Simulation summary

PBE+U gives NaMnTaO4 in P4122 an E_form of -2.74 eV per atom.
MACE-MPA-0 (machine-learned potential) gives MgMnSn₂H₆ in Amm2, no. 38 (remark: without LO-TO splitting) a top zone-centre optical mode of 3088 1/cm.